VHf3TaS10 in P3m1, neutral Hf interstitial, 45-atom cell by rVV10 (remark: doubtful) → total spin magnetic moment of the cell 3.32 Bohr magnetons